Task: estimate the vdW-DF-cx result for Al [Fm-3m].
Answer: calculated band gap 0.0 eV
Experiment gives it a band gap of 0 eV (a metal, no gap).

Q: What does r2SCAN+rVV10 give for a 2D sheet of CdF2 (cadmium fluoride)?
A: The ionization potential is 9.3 eV.

Q: What does DFT-PBE give for Li2Cu2TiS4 [I-42m] (superlattice, 1/1 stacking)?
A: The density is 3.153 g/cm³, the mean distance to the nearest neighbour is 2.334 Å, the lattice constant a is 5.702 Å, the lattice constant c is 10.27 Å, the mean distance from Cu to its 4 nearest neighbours is 2.377 Å and the mean distance from Li to its 4 nearest neighbours is 2.420 Å.

Task: estimate the DFT-PBEsol result for TaSbNb2C2S2 [Pmm2] (1 + 1 superlattice).
Answer: volume 15 Å³ per atom

Task: estimate the rev-vdW-DF2 result for a 2D sheet of GeC (germanium carbide) (2L, parallel orientation, C eclipsing C).
Answer: binding energy of the two layers 0.173 J/m²

Q: What does SevenNet-0 (machine-learned potential) give for Sc2TaNbAuAg [Cm] (1 + 1 superlattice)?
A: The formation energy is -0.2 eV per atom.

Task: estimate the DFT (LDA) result for WReSe4 [P-6m2].
Answer: volume 19 Å³ per atom

Q: What does DFT (r2SCAN) give for CdAs2 (cadmium diarsenide) [I4122]?
A: The lattice constant a is 8.052 Å, the lattice constant c is 4.711 Å, the density is 5.703 g/cm³, the mean distance to the nearest neighbour is 2.537 Å and the mean distance from Cd to its 4 nearest neighbours is 2.724 Å.
In the lab, it shows a = 7.95, c = 4.67 Å (powder, X-ray diffraction) and a density of 5.88 g/cm³ (tetragonal).

Q: What does PET-MAD-S 1.6+D3(BJ) (machine-learned potential) give for Ti2Pt2GeSi [P-4m2]?
A: The elastic constant C44 is 85.61 GPa, the Poisson's ratio (Hill average) is 0.322, the longitudinal speed of sound in a polycrystal is 5.258 km/s, the transverse speed of sound in a polycrystal is 2.693 km/s and the elastic Debye temperature is 349.8 K.

Task: estimate the r2SCAN+D3(BJ) result for a 2D sheet of SiSSe (double layer, interlayer rotation 180°, Se at the Si top site) (remark: doubtful).
Answer: ionization potential 6.3 eV

Q: What does PET-OMat-S (machine-learned potential) give for MnCrNi2As2 [Pmm2] (superlattice, 1/1 stacking)?
A: The formation energy is -0.1 eV per atom.

Q: What does DFT-PBE give for CuGaSeS [I212121] (superlattice, 3/3 stacking)?
A: The volume is 21 Å³ per atom.

Q: What does DFT-PBE give for ScAu3 [P63/mmc]?
A: The density of states within about 0.4 eV of the Fermi level is 0.525 states/eV per atom.

Task: estimate the PET-OMat-S (machine-learned potential) result for Ni2GeSi [Pmn21].
Answer: volume 13 Å³ per atom

Task: estimate the MACE-MPA-0 (machine-learned potential) result for HfZrGeSiO8 [I-4] (superlattice, 1/1 stacking).
Answer: formation energy -3.0 eV per atom

Q: What does MACE-MPA-0 (machine-learned potential) give for Hg2SeS [P3m1]?
A: The bulk modulus is 43 GPa.

Q: What does vdW-DF give for a 2D sheet of MoSe2 (molybdenum diselenide)?
A: The calculated band gap is 1.6 eV.

Q: What does PET-OMat-S (machine-learned potential) give for Hf6AlSn [Pm-3]?
A: The volume is 21 Å³ per atom.

Q: What does DFT (LDA) give for a 2D sheet of ZrCl (zirconium monochloride) (2L, parallel orientation, Cl eclipsing Cl) (remark: doubtful)?
A: The density of states within about 0.2 eV of the Fermi level is 0.251 states/eV per atom.

Task: estimate the rVV10 result for a sheet of InGaS2 (two layers, turned 180°, S over a hollow).
Answer: calculated smallest direct gap 1.439 eV

Q: What does DFT (r2SCAN) give for WVO4 [Pnc2]?
A: The density is 7.658 g/cm³, the mean distance to the nearest neighbour is 1.947 Å, the lattice constant a is 5.053 Å, the lattice constant b is 4.562 Å, the lattice constant c is 5.622 Å and the mean distance from W to its 6 nearest neighbours is 1.957 Å.

Task: estimate the HSEsol result for a 2D sheet of GaS (gallium(II) sulfide).
Answer: ionization potential 6.9 eV

Task: estimate the PET-OMAD-S (machine-learned potential) result for In2Ga2Sb3P [P-42m] (2 + 2 superlattice).
Answer: volume 29 Å³ per atom

Task: estimate the PET-MAD-S 1.6 (machine-learned potential) result for Ta2MoWCN [P2/m] (superlattice, 2/2 stacking).
Answer: formation energy -0.5 eV per atom

Task: estimate the DFT-PBE result for CoPtNi2Cu2 [P3m1] (superlattice, 1/1 stacking).
Answer: calculated band gap 0.0 eV

Task: estimate the PBE+D3 result for a 2D sheet of Zn2AsBr (2L, θ = 180°, Br atop Br) (remark: doubtful).
Answer: electron affinity 4.1 eV

Task: estimate the DFT-PBE result for PdPtGeSi [Pm] (1 + 1 superlattice).
Answer: mean distance from Pd to its 10 nearest neighbours 2.730 Å and mean distance from Pt to its 10 nearest neighbours 2.732 Å

Q: What does DFT (r2SCAN) give for Ta2NbN3 [P-6] (remark: doubtful: it includes the strain energy of another functional's geometry)?
A: The formation energy is -1.3 eV per atom.

Q: What does DFT-PBEsol give for CsRbO2 [Pmmn] (superlattice, 1/1 stacking)?
A: The mean distance from Cs to its 6 nearest neighbours is 2.951 Å.

Q: What does DFT-PBEsol give for Pt2S2SeTe [Pm]?
A: The lattice constant a is 4.763 Å, the lattice constant b is 3.746 Å, the lattice constant c is 6.492 Å, the density is 9.473 g/cm³, the mean distance to the nearest neighbour is 2.480 Å and the β of the conventional cell is 90.10 °.

Q: What does PET-OMat-S (machine-learned potential) give for RuRhNi2 [P3m1]?
A: The formation energy is 0.1 eV per atom.

Q: What does GW (G0W0 from PBE) give for wurtzite aluminum nitride?
A: The calculated band gap is 5.8 eV.
Measurements on AlN (P63mc) find a band gap of 5.9 eV.